Calculations on the (113) face of triclinic Ag3InZn (space group P-1) with r²SCAN (remark: perhaps lowered by a distortion) yield a specific surface energy of 0.76 J/m².
Calculations on the (101) face of tetragonal K3NbO8 (space group I-42m) with r²SCAN (remark: may be polar) yield a specific surface energy of 0.62 J/m².
With r²SCAN, we obtain for the (110) face of monoclinic Li5NbO5 (space group C2/m) a specific surface energy of 0.71 J/m².
Calculations on the (111) face of AuCu3-type Sn3Y (space group Pm-3m) with r²SCAN yield a specific surface energy of 0.44 J/m².